{"compound": "Al3 P2 Sb1", "space_group": "P3m1", "method": "PET-OMAD-S (machine-learned potential)", "average volume per atom [A^3/atom]": 23.0}
{"compound": "PbGe", "space_group": "F-43m", "system": "on the lattice of SnGe", "method": "r2SCAN+SOC", "N(E) within ~0.2 eV of EF [states/eV per atom]": 0.088}